PBEsol on HSE06 geometries run on monoclinic ZrO2 in P21/c, no. 14, Nb–Sr complex (Nb_Zr–Sr_Zr), charge -2, spin 1/2, about C1 symmetry finished: net spin on all the Nb atoms = 0.62 electrons, net spin on all the O atoms = 0.24 electrons, net spin on all the Sr atoms = 0.00 electrons, net spin on all the Zr atoms = 0.14 electrons